ωB97X-D3(BJ) predicts that gaseous PhSH⁺ (doublet, cation of: benzenethiol) has a Hirshfeld charge summed over the atoms of the SH moiety of 0.41 e, a q_Hirshfeld of the C atom not bonded to H of 0.03 e, a least positive Hirshfeld partial charge among the CH groups of 0.09 e, a highest sum of Hirshfeld atomic charges within one CH group of 0.16 e, a SH group Hirshfeld spin population of 0.42 and a spin population from Hirshfeld analysis on the carbon atom carrying no hydrogen of 0.13.